First-principles data

compound	space group	case	method	remark	result
4H-SiC	P63mc	Ga on Si's site next to P on Si's site, in its lowest form at each charge	HSE06	not checked against measurements	lowest principal value of the elastic dipole (positive if it expands the crystal) (charge 0) 1.8 eV; middle principal value of the elastic dipole (positive if it expands the crystal) (charge 0) 2.4 eV; highest principal value of the elastic dipole (positive if it expands the crystal) (charge 0) 2.7 eV
wurtzite gallium nitride	P6₃mc	pair made of a fluorine-for-nitrogen substitution and a tin-for-gallium substitution (FN–SnGa), minimum-energy configuration at every charge state	r2SCAN	not checked against measurements	lowest principal value of the elastic dipole (positive if it expands the crystal) (charge +1, Fermi level at the valence band top) 11.4 eV; middle principal value of the elastic dipole (positive if it expands the crystal) (charge +1, Fermi level at the valence band top) 13.8 eV; highest principal value of the elastic dipole (positive if it expands the crystal) (charge +1, Fermi level at the valence band top) 17.0 eV
monoclinic HfO2	P21/c	Nb on Hf's site next to interstitial H, in its lowest form at each charge	r2SCAN	the supercell may bias an open shell's anisotropy; not checked against measurements	lowest principal value of the elastic dipole (positive if it expands the crystal) (charge +1, Fermi level at the valence band top) -3.8 eV; middle principal value of the elastic dipole (positive if it expands the crystal) (charge +1, Fermi level at the valence band top) -1.9 eV; highest principal value of the elastic dipole (positive if it expands the crystal) (charge +1, Fermi level at the valence band top) 2.8 eV
sapphire (alumina)	-	pair made of a carbon-for-oxygen substitution and a calcium-for-aluminum substitution (CO–CaAl), minimum-energy configuration at every charge state	DD-r2SCAN	the pair may not be bound; the supercell may bias an open shell's anisotropy; not checked against measurements	lowest principal value of the elastic dipole (positive if it expands the crystal) (charge -2, Fermi level at the valence band top) 17.4 eV; middle principal value of the elastic dipole (positive if it expands the crystal) (charge -2, Fermi level at the valence band top) 43.2 eV; highest principal value of the elastic dipole (positive if it expands the crystal) (charge -2, Fermi level at the valence band top) 46.2 eV
β-gallium oxide	C2/m	pair made of a magnesium-for-gallium substitution and a silicon-for-gallium substitution (MgGa–SiGa), minimum-energy configuration at every charge state	DD-r2SCAN	not checked against measurements	lowest principal value of the elastic dipole (positive if it expands the crystal) (charge 0) -4.4 eV; middle principal value of the elastic dipole (positive if it expands the crystal) (charge 0) -2.2 eV; highest principal value of the elastic dipole (positive if it expands the crystal) (charge 0) -0.6 eV
wurtzite aluminum nitride	-	pair made of a magnesium-for-aluminum substitution and a zirconium-for-aluminum substitution (MgAl–ZrAl), minimum-energy configuration at every charge state	HSE06	not checked against measurements	lowest principal value of the elastic dipole (positive if it expands the crystal) (charge -1, Fermi level at the valence band top) 5.0 eV; middle principal value of the elastic dipole (positive if it expands the crystal) (charge -1, Fermi level at the valence band top) 26.0 eV; highest principal value of the elastic dipole (positive if it expands the crystal) (charge -1, Fermi level at the valence band top) 27.6 eV
ZB gallium arsenide	-	pair made of a beryllium-for-gallium substitution and an arsenic monovacancy (BeGa–VAs), minimum-energy configuration at every charge state	r2SCAN	-	lowest principal value of the elastic dipole (positive if it expands the crystal) (charge 0) -16.2 eV; middle principal value of the elastic dipole (positive if it expands the crystal) (charge 0) -6.3 eV; highest principal value of the elastic dipole (positive if it expands the crystal) (charge 0) -3.0 eV